Computed values

1. NaCrSe2 (R-3m): r2SCAN+rVV10 conduction-band density of states effective mass 1.25 mₑ, electron effective mass in the lightest direction 0.47 mₑ, largest principal value of the conduction-band effective mass tensor 0.74 mₑ, energy separation to the next conduction band at the CBM 1.13 eV, density of states effective mass of holes m_dh 2.44 mₑ, m_h* along the lightest direction 1.57 mₑ
2. Zn₄Sb₂O₉ (#165): DFT-r2SCAN conduction-band density of states effective mass 0.24 mₑ, electron effective mass in the lightest direction 0.25 mₑ, largest principal value of the conduction-band effective mass tensor 0.25 mₑ, energy separation to the next conduction band at the CBM 1.65 eV, density of states effective mass of holes m_dh 2.64 mₑ, m_h* along the lightest direction 1.32 mₑ
3. MgGeO₃ (#73): DFT-r2SCAN conduction-band density of states effective mass 0.33 mₑ, electron effective mass in the lightest direction 0.30 mₑ, largest principal value of the conduction-band effective mass tensor 0.39 mₑ, energy separation to the next conduction band at the CBM 2.68 eV, density of states effective mass of holes m_dh 23.31 mₑ, m_h* along the lightest direction 4.90 mₑ
4. Na2AgSbS3 (Cm): DFT-r2SCAN conduction-band density of states effective mass 0.94 mₑ, electron effective mass in the lightest direction 0.48 mₑ, largest principal value of the conduction-band effective mass tensor 0.84 mₑ, energy separation to the next conduction band at the CBM 0.61 eV, density of states effective mass of holes m_dh 2.24 mₑ, m_h* along the lightest direction 0.38 mₑ
5. MgGeI₄ (#11): r2SCAN+rVV10 conduction-band density of states effective mass 1.97 mₑ, electron effective mass in the lightest direction 0.24 mₑ, largest principal value of the conduction-band effective mass tensor 6.33 mₑ, energy separation to the next conduction band at the CBM 0.31 eV, density of states effective mass of holes m_dh 4.64 mₑ, m_h* along the lightest direction 0.94 mₑ
6. CsMnP (#129): r2SCAN+rVV10 conduction-band density of states effective mass 0.71 mₑ, electron effective mass in the lightest direction 0.55 mₑ, largest principal value of the conduction-band effective mass tensor 1.09 mₑ, energy separation to the next conduction band at the CBM 0.05 eV, density of states effective mass of holes m_dh 2.90 mₑ, m_h* along the lightest direction 0.58 mₑ
7. SbSeI (#216): r2SCAN+rVV10 conduction-band density of states effective mass 1.585 mₑ, electron effective mass in the lightest direction 0.40 mₑ, largest principal value of the conduction-band effective mass tensor 0.399 mₑ, energy separation to the next conduction band at the CBM 0.81 eV, density of states effective mass of holes m_dh 12.841 mₑ, m_h* along the lightest direction 3.687 mₑ
8. Li₂CaGeO₄ (#121): DFT-r2SCAN conduction-band density of states effective mass 0.49 mₑ, electron effective mass in the lightest direction 0.42 mₑ, largest principal value of the conduction-band effective mass tensor 0.54 mₑ, energy separation to the next conduction band at the CBM 1.94 eV, density of states effective mass of holes m_dh 2.72 mₑ, m_h* along the lightest direction 2.85 mₑ